Calculated properties

Compound	Symmetry	Case	Functional	Remark	Result
solid Os(C10H22N2)O2 (C10H22N2 has SMILES CC(C)(C)[N-]CC[N-]C(C)(C)C)	-	molecular crystal, space group Pbcn, 4 formula units per primitive cell	r²SCAN-D4//rev-vdW-DF2	the same calculation in rev-vdW-DF2 missed its lab check on differences between like compounds	static sublimation energy (no vibrations) 110.8 kJ/mol; sublimation enthalpy at 298 K 106.0 kJ/mol; D4 dispersion part of the static sublimation energy 63.4 kJ/mol
reaction of adsorbed Rh(CH₂CHCH₂)(CO)₂ with adsorbed O to give adsorbed Rh(CH₂CHCH₂)(CO) and adsorbed CO₂ on Rh(111) pre-covered with 7.9 O atoms per nm²	-	simulation cell of 1.01 nm² in the surface plane	rev-vdW-DF2	the layer rearranges into a higher form than its reference, and a lower one may exist; the search may have missed a lower arrangement of the layer	Rh-C distance in the transition state (breaking bond) 2.09 Å; C-O distance in the transition state (forming bond) 1.84 Å; magnitude of the transition state's imaginary frequency (rigid slab) 365 cm-1; net Bader charge on the adsorbate in the transition state -0.43 e; zero-point correction to the forward barrier -0.03 eV
P63mc phase of InN incorporating 2.0×10²¹ Te atoms per cm³ in place of 6.25% of its N atoms	-	periodically repeated neutral impurity with 3m point symmetry, at the pure host's r2SCAN lattice constants	r2SCAN	not checked against measurements	mean nearest-neighbor distance of Te 2.629 Å; shortest nearest-neighbor distance of Te 2.611 Å; longest nearest-neighbor distance of Te 2.683 Å; displacement of Te from the lattice site 0.29 Å; mean nearest-neighbor distance of the replaced atom in the undoped host 2.163 Å
one Cu adatom at the A step of Au(111), the step with a square microfacet	-	-	transition-state theory on r²SCAN+rVV10	this method missed its lab check on barriers; only a scale, as the barrier is under 3 kT	rate per path of hopping on the terrace (250 °C) 2.4e+11 s⁻¹; rate per path of hopping on the terrace (400 °C) 3.9e+11 s⁻¹
the reaction RuOF4* → RuOF3* + F* on Ru(0001) precovered with 11.8 Si per nm²	-	1.02 nm² cell	optB88-vdW//rev-vdW-DF2	the same calculation in rev-vdW-DF2 missed its lab check on clean surfaces' barriers; the layer has a lower arrangement that the search missed; the surface itself rearranges; further bonds break past the saddle	energy of the transition state relative to the gas-phase reactant -6.95 eV; energy of the transition state less that on the clean surface, both relative to the gas -2.50 eV
amorphous indium gallium zinc oxide with an atomic ratio of In:Ga:Zn = 4:1:1	-	O atom (neighbours In at 2.14 Å (which has 5 O), In at 2.20 Å (6 O), In at 2.26 Å (6 O), In at 2.27 Å (5 O); 3.6 Å from the defect) at an O vacancy (charge +2; the missing O was bonded to 3 In; nearest metals In at 2.3 Å, In at 2.4 Å, In at 2.8 Å, In at 3.6 Å and In at 3.6 Å), spectrum broadened by 1 eV, photon energies calibrated using the experimental ZnO peak	r²SCAN with a full core hole	not checked against measurements; a learned potential made the glass; includes a lasting rearrangement of the glass	peak cross-section of the O K-edge absorption (1st of 2 peaks) 0.97 Mb; peak cross-section of the O K-edge absorption (2nd of 2 peaks) 0.85 Mb
Ta in place of one Si atom 0.4 Å below the Si-terminated ZrSi2(021) surface	-	axes c < a < b, Ta relaxes off the site	BEEF-vdW on rescaled rev-vdW-DF2 geometries	the same calculation in rev-vdW-DF2 missed its lab check on pure metals; metastable, as a structure with a displaced host atom lies lower	substitution energy (Ta taken from solid Ta, Si returned to solid Si) 2.77 eV; segregation energy (from the like site 5.3 Å deep, negative if this site is favored) 0.02 eV
gaseous Mo(CH3CH2O)Cl3	-	-	PBE0-D3(BJ)//ωB97X-D3(BJ)	the singlet is spin-contaminated, so the true gap may be twice this	energy of the singlet relative to the triplet 34.6 kJ/mol
gaseous ZnEt(SiMe3)	-	name: ethyl(trimethylsilyl)zinc	binary-encounter-Bethe (BEB) theory on G0W0 levels//ωB97X-D3(BJ)	not checked against measurements	electron-impact ionization rate coefficient (Maxwellian electrons, kT = 2 eV) 8e-16 m³/s; electron-impact ionization rate coefficient (Maxwellian electrons, kT = 3 eV) 5.7e-15 m³/s; electron-impact ionization rate coefficient (Maxwellian electrons, kT = 5 eV) 3.4e-14 m³/s; electron-impact ionization rate coefficient (Maxwellian electrons, kT = 10 eV) 1.7e-13 m³/s
cubic yttria	Ia3̄	Hf_Y-Hf_Y complex, q = -1, S = 1/2, 6-fold and 6-fold coordinated Y sites with mean O–Y distances of 2.28 and 2.28 Å, approximate C1 symmetry	DD-PBE0 on HSE06 geometries	-	net spin on all the Hf atoms 0.00 electrons; net spin on all the O atoms 0.37 electrons; net spin on all the Y atoms 0.62 electrons
wurtzite zinc oxide	-	Na_Zn-Cu_Zn complex, charge 0, spin 1, about Cs symmetry, nucleus: Na with 4 O at 2.17 to 2.25 Å, part of the defect, 3.17 Å from the atom with the most spin	DD-PBE0 on HSE06 geometries	-	quadrupole coupling eQVzz/h of ²³Na 1.67 MHz; net spin on the atom (in its Voronoi cell) 0.002 electrons
amorphous GaZnO_x (Ga/Zn = 1/2)	-	H atom (neighbours Ga at 1.54 Å (which has 3 O); nearest O at 2.68 and 2.73 Å; H at 2.07 Å) at an O vacancy holding two H (charge 0; as two H on metals; the missing O was bonded to 1 Ga and 3 Zn; nearest metals Zn at 2.0 Å, Ga at 2.2 Å, Zn at 2.3 Å, Zn at 2.3 Å and Ga at 3.3 Å)	LAK on r²SCAN geometries	such values missed their lab check, which had only other elements; a learned potential made the glass	quadrupole coupling C_Q of ²H 0.088 MHz; field-gradient asymmetry η 0.04
amorphous GaZnO_x (Ga/Zn = 1/1)	-	Ga atom (bonded to 5 O; 3.54 Å from the defect) at interstitial H (charge +1; as a hydroxyl; nearest metals Ga at 2.4 Å, Zn at 2.4 Å, Ga at 2.7 Å, Ga at 2.7 Å and Zn at 2.9 Å)	LAK on r²SCAN geometries	such values missed their lab check; a learned potential made the glass; includes a lasting rearrangement of the glass	quadrupole coupling C_Q of ⁷¹Ga 24.8 MHz
otherwise clean Si(001)-(2×1) surface	-	reaction SiH3* → SiH2* + H* (decomposition of an adsorbed fragment; the group's H moves to a surface Si atom that is three or more bonds from its site, and its Si atom bonds to a surface Si atom that is two bonds from its site) at the two atoms of one dimer (Si-SiH3 and Si-H), 2.36 nm² slab cell	transition-state theory on rev-vdW-DF2//r²SCAN+rVV10	r2SCAN+rVV10 missed its lab check on barriers; a bare dimer is flat rather than buckled in some state; a spin crossing wasn't calculated	log10 of the rate constant of crossing the barrier in s⁻¹ (400 °C) 5.6; log10 of the rate constant of crossing the barrier in s⁻¹ (600 °C) 7.2; log10 of the rate constant of crossing the barrier in s⁻¹ (800 °C) 8.2
7-cation-layer α-Al₂O₃(0001) slab (corundum, R3̄c) in vacuum	-	In-doped, 1 In for Al per 78 Å² cell, dopants in the second cation plane, bare, 2 × 2 lateral supercell, indexing cell 4.8 × 4.8 × 13.0 Å	LDA on r²SCAN+rVV10 geometries	the same calculation in r2SCAN+rVV10 missed its lab check	segregation energy from the film's middle (negative if favorable) -0.112 eV per In
CO adsorbed on Si-terminated NiSi₂(111) with 15.6 × 10¹⁴ atoms/cm² of predeposited Si	-	simulation cell of 1.15 nm² in the surface plane	RPBE//rev-vdW-DF2	the same calculation in rev-vdW-DF2 missed its lab check on clean surfaces; it binds differently on the clean surface	change in adsorption energy from the clean surface (positive if weaker) 0.06 eV
bare Al(111)	-	reaction H2O → OH* + H* (dissociative adsorption), 1.10 nm² cell	rev-vdW-DF2//r²SCAN+rVV10	r2SCAN+rVV10 missed its lab check on barriers	activation barrier (from the adsorbed state) 0.63 eV; transition-state energy (relative to the separated reactants) 0.26 eV; reverse barrier 0.86 eV
gas-phase ligand exchange Cu(hfac)(cod) + AlH3 → CuH(cod) + AlH2(hfac)	-	cod: 1,5-cyclooctadiene, hfac: hexafluoroacetylacetonate	transition-state theory with Eckart tunneling on r²SCAN-D4//ωB97X-D3(BJ)	not checked against measurements; in ωB97M-V at 300 °C it's limited by collisions, so only an upper bound; overstated, as the saddle lies below the reactants	log10 of the rate constant in cm³ molecule⁻¹ s⁻¹ (100 °C, high-pressure limit) -9.4; log10 of the rate constant in cm³ molecule⁻¹ s⁻¹ (200 °C, high-pressure limit) -9.3; log10 of the rate constant in cm³ molecule⁻¹ s⁻¹ (300 °C, high-pressure limit) -9.3; log10 of the rate constant in cm³ molecule⁻¹ s⁻¹ (400 °C, high-pressure limit) -9.3
amorphous In-Zn oxide (In:Zn = 1:5)	-	Zn atom (neighbours O at 1.94, 1.95 and 2.04 Å; nearest metal Zn at 2.76 Å; 1.85 Å from the defect) with the most spin in its sphere at an O vacancy with one H 2.0 Å away (charge 0; as H on metal; the missing O was bonded to 4 Zn; the metals nearest to the vacant site are Zn at 1.9 Å, Zn at 1.9 Å, Zn at 2.3 Å, Zn at 2.4 Å and Zn at 3.4 Å)	LAK on r²SCAN geometries	not checked against measurements; a learned potential made the glass; it may ionize in a larger cell; the isotropic part lacks core polarization; this form is never the stable one in HSE06	isotropic ⁶⁷Zn hyperfine coupling 237 MHz; principal ⁶⁷Zn hyperfine value (smallest in size) 226 MHz; principal ⁶⁷Zn hyperfine value (middle in size) 228 MHz; principal ⁶⁷Zn hyperfine value (largest in size) 256 MHz
wurtzite Al₀.₆₇Sc₀.₃₃N(0001) film sandwiched between two W(110) electrodes under short-circuit boundary conditions	-	8 cation planes thick, ordered alloy with zigzag chains of the rarer cation, bcc W strained to fit the film, abrupt single-domain model, with 1/3 N added for each outermost cation at its top interface, polarized toward the top interface, at the interface that the polarization points toward	r²SCAN+rVV10	not checked against measurements	areal density of contacts from the film's N to the electrode's W 10.9 per nm²; shortest length of contacts from the film's N to the electrode's W 2.00 Å; mean length of contacts from the film's N to the electrode's W 2.07 Å; areal density of contacts from the film's Sc to the electrode's W 13.3 per nm²; shortest length of contacts from the film's Sc to the electrode's W 2.95 Å; mean length of contacts from the film's Sc to the electrode's W 3.53 Å
rock salt-type AlN:Be,Ti (12.5% Be, 12.5% Ti, relative to all cations)	-	fully relaxed, single Al₃₆Be₆Ti₆N₄₈ SQS	r²SCAN+rVV10	-	effective coordination number of Al 5.9; mean bond length of Al 2.018 Å; effective coordination number of Ti 5.6; mean bond length of Ti 2.030 Å; effective coordination number of Be 3.2; mean bond length of Be 1.793 Å
Al vacancy near the interface of Si₃N₄ on polar Al₀.₂₅Ga₀.₇₅N surfaces	-	5.8 Å from interface 1 toward the Al₀.₂₅Ga₀.₇₅N bulk, metal-polar (0001) Al₀.₂₅Ga₀.₇₅N/Si₃N₄ boundary, bonds to 4 N	r2SCAN	one site in one model; the defect moves or rebonds away from this site; the same calculation in HSE06 missed its lab check	transition level above valence band of Al0.25Ga0.75N (+3/0) 0.34 eV
gaseous MoOCl(OEt)	-	name: chloro(ethoxo)oxomolybdenum	G0W0@ωB97X-D3(BJ)//ωB97X-D3(BJ)	not checked against measurements	binding energy of occupied level 1 (counted from the highest, with levels of like energy grouped) 8.6 eV; binding energy of occupied level 2 (counted from the highest, with levels of like energy grouped) 9.2 eV; binding energy of occupied level 3 (counted from the highest, with levels of like energy grouped) 11.3 eV; binding energy of occupied level 4 (counted from the highest, with levels of like energy grouped) 11.6 eV; binding energy of occupied level 5 (counted from the highest, with levels of like energy grouped) 11.7 eV; binding energy of occupied level 6 (counted from the highest, with levels of like energy grouped) 12.4 eV
CH₂CHCH₂ loss from Ir(CH₂CHCH₂)₃* to give Ir(CH₂CHCH₂)₂* and CH₂CHCH₂* on Ir(111) with a pre-existing adlayer of 1.9 CH₂CHCH₂ per nm²	-	simulation cell of 1.61 nm² in the surface plane	optB88-vdW//rev-vdW-DF2	the same calculation in rev-vdW-DF2 missed its lab check on clean surfaces' barriers; any barrier to entering the layer is left out	energy of the transition state relative to the gas-phase reactant -0.60 eV
Co	P63/mmc	interstitial B at the prismatic ⟨a⟩ edge dislocation, Burgers vector 1/3⟨11-20⟩, line along [0001], glide plane (1-100), one defect per 8.2 Å of line	RPBE	-	distance from B to its nearest atom (in the bulk) 1.91 Å; Löwdin charge of B (in the bulk) -1.14 e; Hirshfeld moment of B (in the bulk) 0.08 μB
alpha-quartz silica	P3₂21	Sn_Si-S_O complex, charge -1, spin 1/2, about C1 symmetry, nucleus: Sn with 3 O at 1.98 to 2.01 Å and 1 S at 2.49 Å, part of the defect and with the most spin	HSE06	-	net spin on the atom (in its Voronoi cell) 0.398 electrons; net s spin on the atom (in its PAW sphere) 0.264 electrons; net p spin on the atom (in its PAW sphere) 0.077 electrons; net d spin on the atom (in its PAW sphere) 0.018 electrons; net f spin on the atom (in its PAW sphere) 0.007 electrons
elementary step CCCHCCF₂* → CCCHCCF* + F* on the Al/Cu-terminated θ-CuAl₂(101) surface	-	-	optB88-vdW//rev-vdW-DF2	not checked against measurements	reaction energy (each species adsorbed separately) -1.50 eV
(V_N + 2H) defect near the interface of Si₃N₄ with the Si(001) substrate	-	d_int = 0.3 Å (in a-Si₃N₄, from interface #1)	HSE06	one site in one model	net spin moment (charge state +1) 0.00 μB
initially bare Mo(100), after adsorbing 7.6 Br per nm²	-	0.79 nm² cell	r²SCAN+rVV10	r2SCAN+rVV10's magnetism here may be an artefact; this method missed its lab check on level shifts	work function 4.61 eV; change in work function from the unmodified surface 0.46 eV
rutile germania	P4₂/mnm	Hg_Ge center, spin-polarized, total moment 0 μB at charge state +2 and 1 μB at charge state +1	HISS	such values missed their lab check	relaxation energy (charge +2, from the geometry of charge +1) 0.93 eV; Huang Rhys factor (charge +2, from the geometry of charge +1) 13; effective phonon energy (charge +2, along the +2/+1 configuration coordinate) 63 meV; relaxation energy (charge +1, from the geometry of charge +2) 1.06 eV; Huang Rhys factor (charge +1, from the geometry of charge +2) 15; effective phonon energy (charge +1, along the +2/+1 configuration coordinate) 65 meV
cubic boron arsenide	-	K_B center	G0W0@r²SCAN + r²SCAN relaxation energies	not converged with the cell's size; not checked against measurements	transition level above valence band (0/-1) 1.17 eV; transition level above valence band (-1/-2) 1.71 eV
divanadium nitride (V₂N)	P3̄1m	Fe dissolved, element-rich limits at μ_i = μ_i(pure element) or where a vacancy formation energy reaches zero, other compounds neglected	PBEsol on r²SCAN geometries	not checked against measurements	equilibrium activation energy of diffusion as an interstitial, from its most stable site (V-rich) 3.26 eV; equilibrium activation energy of diffusion as an interstitial, from its most stable site (N-rich) 4.95 eV